{"formula": "F-43m phase of InP with Sn-for-P substitution at 6.25% of the P positions (doping level 1.2×10²¹ cm⁻³)", "case": "periodic array of neutral dopants, at the undoped r2SCAN+rVV10 lattice, site symmetry -43m", "xc": "r2SCAN meta-GGA", "remark": "not checked against measurements", "average distance from Sn to its nearest neighbors [Å]": 2.707, "shift of Sn away from its nominal lattice site [Å]": 0.00, "mean NN distance dNN of the replaced atom (undoped host) [Å]": 2.549}